GAM gives Ga2Sc4N3P3 (space group P3m1) an energy of formation of -0.51 eV/atom.
MS2 gives RuNi3Ge2Si2 (space group Amm2) (remark: doubtful: it includes the strain energy of another functional's geometry) an energy of formation of -0.28 eV/atom.
MACE-MPA-0 (machine-learned potential) predicts that ScGa3Al3N7 (space group Cm) has an energy of formation of -1.05 eV/atom.
r2SCAN predicts that ordered Sn0.25Si0.75O2 (space group C2) has an energy of formation of -2.61 eV/atom.
PET-OMat-S (machine-learned potential) gives Ta2OsIr2NiZn2 (space group P-4m2) (remark: doubtful: it relaxed to a cell whose proportions differ from the given one's by over 8%) an energy of formation of -0.39 eV/atom.
PET-OMat-S (machine-learned potential) predicts that Nb4Re (space group I4/m) has an energy of formation of -0.14 eV/atom.
AM05 predicts that TaWCo3Al3 (space group Pmm2) (remark: doubtful: it includes the strain energy of another functional's geometry) has an energy of formation of -0.15 eV/atom.
HSE06 gives Cu3AlGa2Te6 (space group Cm) (Cm order with 33% unlike pairs) (remark: doubtful: it includes the strain energy of another functional's geometry) an energy of formation of -0.35 eV/atom.
rVV10 predicts that Pb2SbTe2Se (space group Pm) has an energy of formation of -0.15 eV/atom.
PBEsol predicts that PtNi5 (space group P-62m) has an energy of formation of -0.01 eV/atom.
PBEsol predicts that Lu2Zr2S7 (space group Fd-3m) has an energy of formation of -1.56 eV/atom.
r²SCAN+SOC gives Sr2PtAuAl12 (space group I4/mmm) an energy of formation of -0.46 eV/atom.
MACE-MPA-0 (machine-learned potential) gives Ta5TiGa2C2 (space group Amm2) an energy of formation of -0.52 eV/atom.
WC predicts that Rh5RuAl6 (space group Cmmm) has an energy of formation of -1.03 eV/atom.
HSE06 gives YGaSiGe (space group P4/mmm) an energy of formation of -0.38 eV/atom.
rSCAN predicts that Ta4GaB (space group P4/mcc) (remark: doubtful: it includes the strain energy of another functional's geometry) has an energy of formation of -0.48 eV/atom.
HSE06 gives Ti8CuPdZn2 (space group I4/mmm) (remark: doubtful: it includes the strain energy of another functional's geometry) an energy of formation of -0.25 eV/atom.
SCAN gives TiSiC2 (space group P63mc) an energy of formation of -0.22 eV/atom.
HSE06 gives CaIn2GeO6 (space group R-3) an energy of formation of -1.95 eV/atom.
rev-vdW-DF2 predicts that SrPdSi2 (space group Cmcm) (remark: doubtful: it includes the strain energy of another functional's geometry) has an energy of formation of -0.62 eV/atom.
HSE06+D3(BJ) predicts that Hf3ZrSe8 (space group R-3m) (remark: doubtful: it includes the strain energy of another functional's geometry) has an energy of formation of -1.52 eV/atom.
RPA@PBEsol predicts that VFeGa (space group I4mm) (remark: doubtful: it includes the strain energy of another functional's geometry) has an energy of formation of -0.19 eV/atom.
vdW-DF-cx predicts that ZrTi2S (space group Cmcm) has an energy of formation of -1.09 eV/atom.
PBEsol+D3(BJ) predicts that ordered Mg0.5Zn0.5S (space group P3m1) has an energy of formation of -1.17 eV/atom.